[r²SCAN] Ba2PbIrO6 in C2/m, No. 12: mean Bader basin volume (Ba) = 23.7 Å³, mean Bader basin volume (Pb) = 19.0 Å³, mean Bader basin volume (Ir) = 10.6 Å³, mean Bader basin volume (O) = 13.7 Å³
[r²SCAN] Hf2RuIn in P4/mmm, No. 123: shear modulus = 42.2 GPa, Young's modulus = 114 GPa, Poisson ratio = 0.35, density = 12.2 g/cm³, hydrostatic bulk modulus = 127 GPa, universal anisotropy index = 2.3
[r²SCAN] CoIn3 in P42/mnm: field gradient Vzz (Co) = 1.63 ×10²¹ V/m², field gradient's asymmetry (Co) = 0.33, quadrupole coupling size (Co) = 16.6 MHz, highest NQR line (Co) = 3.51 MHz
[r²SCAN] Pd6AgBi2 in C2/m, No. 12: states at Fermi level with spin-orbit coupling = 0.41 per eV per atom
[r²SCAN] Mg2Pd5Si3 in Cmc21, No. 36: volume = 15.2 Å³ per atom
[r²SCAN] ordered Ta0.5Nb0.5Cr2 in F-43m, No. 216: absorption of a small sphere in water (400 to 700 nm) = 8.0 μm²/μm³, absorption of a small sphere in water (700 to 1350 nm) = 2.5 μm²/μm³
[r2SCAN+rVV10] Sr6N2Te3 in R-3c: hole mass (in the ab plane) = 1.7 m_e, hole mass (along c) = 0.41 m_e
[r²SCAN] GaCrTi3Se8 in R3m, No. 160: electron density of states mass = 0.97 m_e, effective density of conduction states at 300 K = 2.4e+19 per cm³, distance to the next conduction band of its spin = 0.18 eV, hole mass = 6.9 m_e, hole density of states mass = 8.1 m_e, effective density of valence states at 300 K = 5.8e+20 per cm³
[r²SCAN] Zr4Ni2Ga5 in P2/m, No. 10: electrons per atom (filled shells, Ga 4p) = 2.2, band centre from the Fermi level (filled shells, Ga 4p) = -2.92 eV
[r²SCAN] Sc6Mg2C in Fm-3m, No. 225: reflectance (450 nm) = 42 %, reflectance (550 nm) = 45 %, reflectance (633 nm) = 49 %, reflectance (650 nm) = 51 %
[HSE06] C13H13ClCuN2O3 in P-1, No. 2: sizes of the largest moments within atomic spheres (Cu) = 0.72 μB
[r²SCAN] spinel CuCr2Se4: mean Bader charge (Cu) = 0.50 e, mean Bader charge (Cr) = 1.24 e, mean Bader charge (Se) = -0.74 e
[r2SCAN+rVV10] Fr3Ca2I2Cl5 in I4/mmm: volume = 36.8 Å³ per atom
[HSE06] KLuP2S6 in P-1, No. 2: calculated least direct gap = 3.68 eV, calculated band gap with spin-orbit coupling = 3.63 eV
[HSE06] Li2SrOsCl8 in P-1, No. 2: calculated band gap = 1.94 eV
[r2SCAN+rVV10] C9H16O5S in P21, No. 4: elastic constant (C46) = -1.5 GPa
[r²SCAN] Sc3RhSi3 in Pnma, No. 62: field gradient Vzz (Rh) = -1.26 ×10²¹ V/m², field gradient's asymmetry (Rh) = 1
[r²SCAN] Pt2AuSn6 in P-31m: volume = 25.0 Å³ per atom
[r2SCAN+rVV10] ordered AlSb0.5As0.5 in I-42d, No. 122: calculated least direct gap with spin-orbit coupling = 1.38 eV
[r²SCAN] TlAl(SO4)2 in P-3m1, No. 164: electrons per atom (filled shells, Tl 6s) = 2.0, band centre from the valence band top (filled shells, Tl 6s) = -1.69 eV, electrons per atom (filled shells, Tl 6p) = 0.4, band centre from the valence band top (filled shells, Tl 6p) = -3.44 eV, electrons per atom (filled shells, Al 3p) = 0.8, band centre from the valence band top (filled shells, Al 3p) = -7.40 eV
[r²SCAN] AgAu5 in P-62m, No. 189: electrons per atom (filled shells, Ag 4d) = 9.9, band centre from the Fermi level (filled shells, Ag 4d) = -4.56 eV, electrons per atom (filled shells, Au 5d) = 9.8, band centre from the Fermi level (filled shells, Au 5d) = -4.24 eV
[r²SCAN] Ti2VPd in P42/mmc, No. 131: volume = 15.3 Å³ per atom
[r2SCAN+U] Tl3UI2F6 in C2/m, No. 12: formation energy = -2.43 eV per atom
[r²SCAN] Bi6MgNb3O18 in P1: net spin moment (with spin-orbit coupling) = 1.00 μB per formula unit
[r2SCAN+rVV10] C9H14Br2N4 in P21/m, No. 11: volume = 10.2 Å³ per atom
[r²SCAN] La2Mg2Co15 in R-3m, No. 166: nearest neighbours (Co–Co) = 2.41 Å, nearest neighbours (Mg–Mg) = 2.57 Å, nearest neighbours (La–Co) = 2.98 Å
[r²SCAN] CoPdPt14 in Amm2, No. 38: mean Bader charge (Co) = 0.79 e, mean Bader charge (Pd) = 0.10 e, mean Bader charge (Pt) = -0.06 e
[r²SCAN] Sc6Sn2CN in P4/mmm: volume = 18.0 Å³ per atom
[r2SCAN+rVV10] KLiInAs2 in C2/m: volume = 24.9 Å³ per atom
[r²SCAN] Sr8Cu8O17 in C2/m, No. 12: plasma frequency = 3.38 eV, rms Fermi velocity = 5.27 ×10⁵ m/s, resistivity times mean free path = 23.6 ×10⁻¹⁶ Ω m², lowest plasma frequency = 0.35 eV, highest plasma frequency = 4.42 eV, resistivity times mean free path along best axis = 14.1 ×10⁻¹⁶ Ω m²
[r²SCAN] CsBC3ClF9 in P213, No. 198: mean Bader charge (Cs) = 0.95 e, mean Bader charge (B) = 2.02 e, mean Bader charge (C) = 1.29 e, mean Bader charge (Cl) = -0.70 e, mean Bader charge (F) = -0.68 e
[r2SCAN + SOC] C15H19NO4 in P-1, No. 2: r2SCAN gap with the coupling = 3.56 eV